First-principles data

DLPNO-CCSD(T)/CBS//B3LYP-D4 plus ωB97M-V/SMD solvation gives the aqueous cleavage of the Si-C bond of Si(OH)3-CH2SiH3 (a cluster model of SiC or SiCO) by HF (no further explicit waters, etchant at 1 mol/L, a second alternative to the lowest path found, dissociative path) (remark: this method missed its lab check) a Gibbs free energy of activation ΔG‡ at 25 °C for the greatest climb from the reactants or any previously reached minimum of 174.3 kJ mol⁻¹.
ωB97M-V/C-PCM//B3LYP-D4 predicts that the H₃O⁺-assisted cleavage of the Si–N bond of Si(OH)₃-NHSiH₃ (a Si3N4 model cluster) by HF in water (associative route in 1 M pre-associated etchant with 3 extra explicit solvent waters) (remark: this method missed its lab check; ωB97M-V's Si-N barriers are far below those from measured etch rates) has a Gibbs free energy of activation ΔG‡ at 25 °C for the greatest climb from the reactants or any previously reached minimum of 23.2 kJ mol⁻¹ and a decadic logarithm of the Eyring–Polanyi rate per bond in s⁻¹ at 25 °C with the pre-formed etchant complex at 1 mol dm⁻³ of 8.7.
ωB97M-V/C-PCM//B3LYP-D4 predicts that the aqueous oxidation of the Si-Si bond of SiH2-SiH2 in the ring SiH2(SiH2)5 (a cluster model of amorphous silicon) by HO2⁻ (alternative path (not the lowest found) via multi-step oxidation, 3 extra explicit waters, 1 M etchant) (remark: this method missed its lab check) has a Gibbs free energy of activation ΔG‡ at 25 °C for the greatest climb from the reactants or any previously reached minimum of 53.8 kJ mol⁻¹.
ωB97M-V/C-PCM//B3LYP-D4 predicts that the aqueous SiF₃-OSi(OH)₃ + NH₃ reaction (Si–O cleavage, SiO₂ cluster model) (3 additional explicit H₂O, etchant at 1 mol L⁻¹, associative reaction path) (remark: this method missed its lab check) has an effective activation Gibbs energy at 25 °C (maximum rise above the lowest preceding minimum, reactants and off-path minima included) of 71.1 kJ mol⁻¹ and a per-bond log10 TST rate (rate in s⁻¹) for 1 M etchant at T = 25 °C of 0.3.
LC-ωPBE-D3(BJ)/SMD//B3LYP-D4 gives the aqueous oxidation of the Si-Si bond of Si(SiH3)(SnH3)(OH)-SiH3 (a cluster model of SiGeSn) by peracetic acid (extra explicit H2O: 3, etchant: 1 mol/L, reaction type: multistep oxidation) (remark: this method missed its lab check) a Gibbs free energy of activation ΔG‡ at 25 °C for the greatest climb from the reactants or any previously reached minimum of 106.6 kJ mol⁻¹ and a per-bond log10 TST rate (rate in s⁻¹) for 1 M etchant at T = 25 °C of -5.9.
LC-ωPBE-D3(BJ)/SMD//B3LYP-D4 predicts that the aqueous oxidation of the Si-Si bond of Si(OH)F-Si on an edge of a ten-atom cage cut from silicon and capped with H, as on a (100) face (a cluster model of silicon) by peracetic acid (extra explicit H2O: 3, etchant: 1 mol/L, reaction type: multistep oxidation) (remark: this method missed its lab check) has a Gibbs free energy of activation ΔG‡ at 25 °C for the greatest climb from the reactants or any previously reached minimum of 84.6 kJ mol⁻¹ and a per-bond log10 TST rate (rate in s⁻¹) for 1 M etchant at T = 25 °C of -2.0.
ωB97M-V/C-PCM//B3LYP-D4 gives the aqueous etch step in which HF breaks the Si-O bond of the Hf-silicate cluster Si(OH)₃-OHf(OH)₃ (3 additional explicit H₂O, etchant at 1 mol L⁻¹, associative reaction path) (remark: this method missed its lab check; the metal has fewer neighbors than in many solids, so may react far more easily than its film; the metal may hold too few waters; forms with a further bridge, which can be much lower, were left out) a Gibbs free energy of activation ΔG‡ at 25 °C for the greatest climb from the reactants or any previously reached minimum of 55.6 kJ mol⁻¹ and a per-bond log10 TST rate (rate in s⁻¹) for 1 M etchant at T = 25 °C of 3.1.
r2SCAN-D4/SMD//B3LYP-D4 predicts that the aqueous Si(OH)F₂-OSiH₃ + H₂SO₄ reaction (Si–O cleavage, SiO₂ cluster model) (associative route in 1 M pre-associated etchant with 3 extra explicit solvent waters) (remark: this method missed its lab check) has a Gibbs free energy of activation ΔG‡ at 25 °C for the greatest climb from the reactants or any previously reached minimum of 67.8 kJ mol⁻¹ and a decadic logarithm of the Eyring–Polanyi rate per bond in s⁻¹ at 25 °C with the pre-formed etchant complex at 1 mol dm⁻³ of 0.9.
r2SCAN-D4/SMD//B3LYP-D4 gives H₂F₃⁻-mediated Si–Ge bond scission in the SiGe model cluster SiH₂(GeH₃)-GeH₃ in water (3 additional explicit H₂O, etchant at 1 mol L⁻¹, associative reaction path) (remark: this method missed its lab check; ωB97M-V's barriers for Ge and SiGe are far above those from measured etch rates) a Gibbs free energy of activation ΔG‡ at 25 °C for the greatest climb from the reactants or any previously reached minimum of 87.9 kJ mol⁻¹ and a per-bond log10 TST rate (rate in s⁻¹) for 1 M etchant at T = 25 °C of -2.6.
LC-ωPBE-D3(BJ)/SMD//B3LYP-D4 predicts that HF₂⁻-mediated Si–O bond scission in the SiO₂ model cluster Si(OH)₃-OSi(OH)₃ in water (6 additional explicit H₂O, etchant at 1 mol L⁻¹, alternative pathway (associative) rather than the lowest found) (remark: this method missed its lab check) has a Gibbs free energy of activation ΔG‡ at 25 °C for the greatest climb from the reactants or any previously reached minimum of 48.4 kJ mol⁻¹.
r2SCAN-D4/SMD//B3LYP-D4 gives Sn–O bond cleavage in Sn(CH₃)(OH)₂-OSn(OH)₂CH₃ (tin-oxo photoresist cluster model) by H₃PO₄ in aqueous solution (with 3 extra explicit water molecules and 1 M etchant, route where the new group first attaches to the metal) (remark: this method missed its lab check; the metal has fewer neighbors than in many solids, so may react far more easily than its film; the metal may hold too few waters; ωB97M-V's barriers on metals are below measured ones; forms with a further bridge, which can be much lower, were left out) an effective activation Gibbs energy at 25 °C (maximum rise above the lowest preceding minimum, reactants and off-path minima included) of 22.5 kJ mol⁻¹ and a per-bond log10 TST rate (rate in s⁻¹) for 1 M etchant at T = 25 °C of 8.8.
ωB97M-V/C-PCM//B3LYP-D4 predicts that the aqueous cleavage of the Si-N bond of Si(NHSiH3)2F-NHSiH3 (a cluster model of silicon nitride) by H2F3⁻ (3 further explicit waters, etchant at 1 mol/L, associative path) (remark: this method missed its lab check; ωB97M-V's Si-N barriers are far below those from measured etch rates) has a Gibbs free energy of activation ΔG‡ at 25 °C for the greatest climb from the reactants or any previously reached minimum of 54.9 kJ mol⁻¹ and a per-bond log10 TST rate (rate in s⁻¹) for 1 M etchant at T = 25 °C of 3.2.
ωB97M-V/SMD//B3LYP-D4 gives the wet chemical oxidation of the Si-Si bond of SiH₂(SiH₃)-SiH₃ (Si cluster model) with aqueous Br₂ (microsolvated by 3 additional waters, 1 mol/L etchant, concerted oxidation) (remark: this method missed its lab check; a lower path may exist) a Gibbs free energy of activation ΔG‡ at 25 °C for the greatest climb from the reactants or any previously reached minimum of 88.9 kJ mol⁻¹, a per-bond log10 TST rate (rate in s⁻¹) for 1 M etchant at T = 25 °C of -2.8 and a log_10 of the per-bond second-order Eyring rate constant (M⁻¹ s⁻¹) at 25 °C in the dilute limit of -2.8.
PBE0-D3(BJ)/SMD//B3LYP-D4 gives OH⁻-mediated Hf–O bond scission in the HfO₂ model cluster Hf(OH)₃-OHf(OH)₃ in water (1 further explicit water, etchant at 1 mol/L, hydrolysis) (remark: this method missed its lab check; the metal has fewer neighbors than in many solids, so may react far more easily than its film; the metal may hold too few waters; with so few waters the separated reactants lie too high, so the etchant seems too reactive; ωB97M-V's barriers on metals are below measured ones; forms with a further bridge, which can be much lower, were left out) a Gibbs free energy of activation ΔG‡ at 25 °C for the greatest climb from the reactants or any previously reached minimum of 48.5 kJ mol⁻¹ and a per-bond log10 TST rate (rate in s⁻¹) for 1 M etchant at T = 25 °C of 4.3.
ωB97M-V/C-PCM//B3LYP-D4 predicts that the aqueous cleavage of the Ga-N bond of Ga(OH)2(H2O)-NH2 (a cluster model of GaN) by HCl (3 further explicit waters, etchant at 1 mol/L, its parts already together, a path on which the metal first binds the new group) (remark: this method missed its lab check; the metal has fewer neighbors than in many solids, so may react far more easily than its film; the metal may hold too few waters; ωB97M-V's barriers on metals are below measured ones) has a Gibbs free energy of activation ΔG‡ at 25 °C for the greatest climb from the reactants or any previously reached minimum of 35.3 kJ mol⁻¹ and a decadic logarithm of the Eyring–Polanyi rate per bond in s⁻¹ at 25 °C with the pre-formed etchant complex at 1 mol dm⁻³ of 6.6.
ωB97M-V/SMD//B3LYP-D4 predicts that the aqueous etch step in which HF breaks the Si-N bond of Si(NH₂)₂-NH in silicon nitride modeled as the ring cluster Si(NH₂)₂NH(SiH₂NH) (3 additional explicit H₂O, etchant at 1 mol L⁻¹, associative reaction path) (remark: this method missed its lab check; probably overstates the barrier, as another protonated group would leave first; ωB97M-V's Si-N barriers are far below those from measured etch rates) has a Gibbs free energy of activation ΔG‡ at 25 °C for the greatest climb from the reactants or any previously reached minimum of 20.8 kJ mol⁻¹ and a per-bond log10 TST rate (rate in s⁻¹) for 1 M etchant at T = 25 °C of 9.1.